Simulation summary

According to r²SCAN+rVV10, AgTeSe₂ (P4/mmm, No. 123) has a mean atoms-in-molecules (AIM) charge on Ag of 0.40 e, a mean atoms-in-molecules (AIM) charge on Te of 0.47 e and a mean atoms-in-molecules (AIM) charge on Se of -0.44 e.

According to r²SCAN, La2Mg4PdPt (Amm2) has a mean atoms-in-molecules (AIM) charge on La of 1.20 e, a mean atoms-in-molecules (AIM) charge on Mg of 0.98 e, a mean atoms-in-molecules (AIM) charge on Pd of -3.02 e and a mean atoms-in-molecules (AIM) charge on Pt of -3.30 e.

At the r²SCAN level, Sn₄GaCu₃Sr₂ (P-4m2, No. 115) shows a mean atoms-in-molecules (AIM) charge on Sr of 1.39 e, a mean atoms-in-molecules (AIM) charge on Cu of -0.40 e, a mean atoms-in-molecules (AIM) charge on Ga of -0.14 e and a mean atoms-in-molecules (AIM) charge on Sn of -0.36 e.

According to r²SCAN, AcYGeO₅ (C2/c, No. 15) has a mean atoms-in-molecules (AIM) charge on Y of 2.25 e, a mean atoms-in-molecules (AIM) charge on Ac of 2.34 e, a mean atoms-in-molecules (AIM) charge on Ge of 2.41 e and a mean atoms-in-molecules (AIM) charge on O of -1.40 e.

According to r²SCAN+U, NaScVF6 (P42nm) has a mean atoms-in-molecules (AIM) charge on Na of 0.91 e, a mean atoms-in-molecules (AIM) charge on Sc of 2.25 e, a mean atoms-in-molecules (AIM) charge on V of 1.64 e and a mean atoms-in-molecules (AIM) charge on F of -0.80 e.

At the r²SCAN level, LaAsS₃ (Pna2₁, No. 33) shows a mean atoms-in-molecules (AIM) charge on La of 1.98 e, a mean atoms-in-molecules (AIM) charge on As of 0.89 e and a mean atoms-in-molecules (AIM) charge on S of -0.96 e.

At the r²SCAN level, Be₁₃Yb (Fm-3c, No. 226) shows a mean atoms-in-molecules (AIM) charge on Yb of 1.39 e and a mean atoms-in-molecules (AIM) charge on Be of -0.11 e.

According to r²SCAN, ThRbBS₄ (P2₁/m, No. 11) has a mean atoms-in-molecules (AIM) charge on Rb of 0.85 e, a mean atoms-in-molecules (AIM) charge on Th of 2.39 e, a mean atoms-in-molecules (AIM) charge on B of 1.56 e and a mean atoms-in-molecules (AIM) charge on S of -1.20 e.